{"compound": "LaAl", "space_group": "Cmcm", "system": "(001) surface plane, terminated by half a plane of Al over La2Al", "method": "r2SCAN", "scalar surface stress ½ Tr f (positive if tensile) [N/m]": 0.7}
{"compound": "indium triphosphide", "space_group": "R-3m", "system": "(10-11) surface plane, terminated by In over P", "method": "r2SCAN", "scalar surface stress ½ Tr f (positive if tensile) [N/m]": -0.7}
{"compound": "tin thiohypodiphosphate", "space_group": "P21/c", "system": "(001) surface plane, terminated by S over Sn", "method": "r2SCAN", "scalar surface stress ½ Tr f (positive if tensile) [N/m]": 0.2}
{"compound": "potassium tetrachlorozincate", "space_group": "Pna21", "system": "(010) surface plane, terminated by K over 2 Cl", "method": "r2SCAN+rVV10", "scalar surface stress ½ Tr f (positive if tensile) [N/m]": 0.0}
{"compound": "L21 Ni2FeGa", "system": "(111) surface plane, terminated by half a plane of Ga over Ni", "method": "r2SCAN", "scalar surface stress ½ Tr f (positive if tensile) [N/m]": 2.3}
{"compound": "6H-zinc selenide", "system": "(21-30) surface plane, terminated by half a plane of ZnSe over ZnSe", "method": "r2SCAN", "scalar surface stress ½ Tr f (positive if tensile) [N/m]": 0.2}
{"compound": "Ca5Pt2", "space_group": "C2/c", "system": "(100) surface, ending in Ca over Pt", "method": "r2SCAN", "scalar surface stress ½ Tr f (positive if tensile) [N/m]": 0.8}
{"compound": "Cu2BeGeS4", "space_group": "I-42m", "system": "(001) surface, ending in half a plane of Cu over 2 S", "method": "r2SCAN", "scalar surface stress ½ Tr f (positive if tensile) [N/m]": -0.6}
{"compound": "Y4Ag2GaAl", "space_group": "R-3m", "system": "(11-20) surface plane, terminated by Y4Ag2GaAl over Y4Ag2GaAl", "method": "r2SCAN", "scalar surface stress ½ Tr f (positive if tensile) [N/m]": 1.4}
{"compound": "Sc8Ru2Ga", "space_group": "Imm2", "system": "(100) surface plane, terminated by Sc8Ru2Ga over Sc8Ru2Ga", "method": "r2SCAN", "scalar surface stress ½ Tr f (positive if tensile) [N/m]": 0.9}
{"compound": "La2IrAgZn", "space_group": "P21/m", "system": "(001) surface plane, terminated by LaAgZn over Ir", "method": "r2SCAN", "scalar surface stress ½ Tr f (positive if tensile) [N/m]": 0.0}
{"compound": "Mg2CdZn2Te5", "space_group": "I-4m2", "system": "(1110) surface plane, terminated by Mg2CdZn2Te5 over Mg2CdZn2Te5", "method": "r2SCAN+rVV10", "scalar surface stress ½ Tr f (positive if tensile) [N/m]": 0.2}
{"compound": "NdSeF", "space_group": "P4/nmm", "system": "(101) surface plane, terminated by Nd over F", "method": "r2SCAN", "remark": "4f levels left out", "scalar surface stress ½ Tr f (positive if tensile) [N/m]": 0.9}
{"compound": "silicon", "system": "(111) surface plane, terminated by Si over Si", "method": "r2SCAN", "scalar surface stress ½ Tr f (positive if tensile) [N/m]": -0.7}
{"compound": "USb2O6", "space_group": "C2/m", "system": "(101) surface, ending in O (out of SbO2) over O, SbO (out of SbO2) and U", "method": "r2SCAN+rVV10", "scalar surface stress ½ Tr f (positive if tensile) [N/m]": 0.2}
{"compound": "Sr4Ca5", "space_group": "I4/mmm", "system": "(100) surface plane, terminated by half a plane of Sr2Ca over 2 Ca", "method": "r2SCAN", "scalar surface stress ½ Tr f (positive if tensile) [N/m]": 0.2}